Simulation summary

DFT (r2SCAN) run on CaSc₅Zn₆ (Immm) finished: mean Ca Bader volume = 13.6 Å³, mean Sc Bader volume = 12.7 Å³, mean Zn Bader volume = 25.6 Å³
DFT (r2SCAN) run on MgTi₂MnIr₂Al₂ (P4̄m2) finished: worst-axis ρ0λ = 67.9 ×10⁻¹⁶ Ω m²
r2SCAN+rVV10 run on Cs3Tl3PbCl8 (R-3m) finished: energy above hull (E_hull) = 57 meV atom⁻¹, E_coh per atom = 3.20 eV atom⁻¹, volumetric mass density = 4.35 g/cm3, energy of formation including the spin-orbit interaction = -1.608 eV atom⁻¹
DFT (r2SCAN) run on Sr₄InSn₃ (Pmm2) finished: D(EF) = 0.26 per eV per atom
r2SCAN+U+rVV10 run on MnBr2Cl2 (C2/c) finished: [101] hole mass = 0.040 m0, b-axis hole effective mass = 9.8 m0, hole effective mass at 23° from the c axis = 27 m0
DFT (r2SCAN) run on LaScCu₁₀ (Pmmm) finished: principal component of the electric field gradient at the lanthanum site = 9.99 ×10²¹ V/m², η of the EFG at La = 0.05, magnitude of CQ(La) = 49.8 MHz, highest NQR transition frequency for La = 10.7 MHz, principal component of the electric field gradient at the scandium site = 3.52 ×10²¹ V/m², η of the EFG at Sc = 0.22
DFT (r2SCAN) run on Ti₄MoCo₃ (P4/mmm) finished: unscreened free-carrier plasma energy ħω_p = 4.17 eV, minimum Drude plasma frequency over polarization directions = 3.38 eV, energy of the lowest plasmon mode = 15.08 eV, solar-weighted absorptance of an optically thick sample = 42 %, luminous transmittance of a 10 nm thick film = 17 %, hyperbolic bandwidth = 0.00 eV
r2SCAN+U run on Sr₂CoO₄ (P1) finished: volume per atom = 13.1 Å³/atom
DFT (r2SCAN) run on MgGaAlS₄ (Imma) finished: hole effective mass along a = 0.30 m0, c-axis hole mass mh,c = 1.3 m0, b-axis hole effective mass = 11 m0
DFT (r2SCAN) run on ZrCu₄ZnAl₂ (R3̄m) finished: Al 3p PDOS per atom integrated over occupied states = 2.9, centroid of the occupied Al 3p PDOS (EF = 0) = -3.33 eV
DFT (r2SCAN) run on VCo (Pm3̄m) finished: CIELAB lightness = 80, CIELAB a* (+ red, − green) = 2, b* value = -1, chroma (C*ab) = 2
r2SCAN+U run on FePaTcO6 (P-31c) finished: volume per atom = 12.0 Å³/atom
DFT (r2SCAN) run on Pd₆AuBi₂ (C2/m) finished: closest Pd–Pd contact distance = 2.74 Å, nearest-neighbour Pd–Bi distance = 2.75 Å, nearest-neighbour Pd–Au distance = 2.81 Å
DFT (r2SCAN) run on Y₂NiCu (Amm2) finished: principal component of the electric field gradient at the nickel site = -3.51 ×10²¹ V/m², η of the EFG at Ni = 0.11, magnitude of CQ(Ni) = 13.8 MHz, highest NQR transition frequency for Ni = 6.89 MHz, principal component of the electric field gradient at the copper site = -5.04 ×10²¹ V/m², η of the EFG at Cu = 0.34
DFT (r2SCAN) run on CaZn₄ (Cmcm) finished: interband ε2 at 0.5 eV = 79, interband ε2 at 0.75 eV = 51, interband ε2 at 1 eV = 36, interband ε2 at 1.25 eV = 27, interband ε2 at 1.5 eV = 29, interband ε2 at 2 eV = 14
r2SCAN+rVV10 run on C₄H₁₄Al₂N₂O₁₀P₂ (P2₁/c) finished: mean N Bader volume = 10.5 Å³, mean H Bader volume = 4.1 Å³, mean Al Bader volume = 3.5 Å³, mean C Bader volume = 7.7 Å³, mean P Bader volume = 2.7 Å³, mean O Bader volume = 15.9 Å³
DFT (r2SCAN) run on CaIn₂S₄ (Cccm) finished: energy separation between the two highest valence bands = 0.00 eV
r2SCAN+rVV10 run on Rb₂YbMgSb₂ (P4̄m2) finished: enthalpy of formation = -0.84 eV atom⁻¹
r2SCAN+rVV10 run on CoGeOS (P2₁/m) finished: volume per atom = 17.1 Å³/atom
r2SCAN+U run on NiPtF₆ (Fm3̄m) finished: Ni-site μ_spin magnitude (incl. SOC) = 1.74 Bohr magnetons
hybrid DFT (HSE06) run on Na2CePrS4 (P2/m) (remark: 4f levels left out) finished: theoretical band gap = 2.82 eV
r2SCAN+rVV10 run on K3Nb2AsSe11 (Cc) finished: energy separation between the two highest valence bands = 0.00 eV
DFT (r2SCAN) run on Mg₇Al₁₀ (R3̄m) finished: worst-axis ρ0λ = 17.9 ×10⁻¹⁶ Ω m²
r2SCAN+U run on LaPu₂O₆ (Cm) finished: magnetic moment per atom = 0.78 μB per atom
r2SCAN+rVV10 run on Rb₂CuRhBr₆ (P3̄m1) finished: DOS effective mass md* of the conduction band = 2.3 m0, CB effective density of states at 300 K = 9e+19 cm⁻³, gap to the next-higher conduction band = 0.42 eV, effective mass (holes) = 9.0 m0, mdh* = 22 m0, effective density of states in the valence band at 300 K = 2.6e+21 cm⁻³
DFT (r2SCAN) run on PdGeTe (P213) finished: elastic shear modulus = 42.5 GPa, tensile modulus = 111 GPa, negative ratio of transverse to axial strain = 0.31, volumetric mass density = 8.04 g/cm3, bulk modulus of elasticity = 96.1 GPa, universal anisotropy index (5G_V/GR + KV/KR − 6) = 0.54
r2SCAN+rVV10 run on Sr₅Sn₂Te₂ (Cmce) finished: DOS effective mass md* of the conduction band = 3.4 m0, CB effective density of states at 300 K = 1.5e+20 cm⁻³, gap to the next-higher conduction band = 0.00 eV, effective mass (holes) = 0.98 m0, mdh* = 4.6 m0, effective density of states in the valence band at 300 K = 2.5e+20 cm⁻³
r2SCAN+U run on Ni2Mn3W(PO4)6 (P1) finished: average net Bader charge per Ni atom = 1.47 e, average net Bader charge per Mn atom = 1.87 e, average net Bader charge per W atom = 3.29 e, average net Bader charge per P atom = 3.89 e, average net Bader charge per O atom = -1.46 e
r2SCAN+rVV10 run on NbBS (R3̄m) finished: magnitude of CQ(B) = 0.254 MHz, highest NQR transition frequency for B = 0.127 MHz, principal component of the electric field gradient at the sulfur site = -3.80 ×10²¹ V/m², η of the EFG at S = 0.00, magnitude of CQ(S) = 6.38 MHz, highest NQR transition frequency for S = 3.19 MHz
DFT (r2SCAN) run on Y₄Pd₃ (R3̄m) finished: enthalpy of formation = -0.72 eV atom⁻¹
DFT (r2SCAN) run on Ca₂RhPt₃Ga₄ (P4̄m2) finished: elastic shear modulus = 30.7 GPa, tensile modulus = 84.6 GPa, negative ratio of transverse to axial strain = 0.38, volumetric mass density = 9.39 g/cm3, bulk modulus of elasticity = 117 GPa, universal anisotropy index (5G_V/GR + KV/KR − 6) = 0.32
DFT (r2SCAN) run on Y₂Ir₃AuSi₄ (P4̄m2) finished: absorption cross section per unit volume of a small sphere in water from 400 to 700 nm = 24 μm²/μm³, absorption cross section per unit volume of a small sphere in water from 700 to 1350 nm = 5.7 μm²/μm³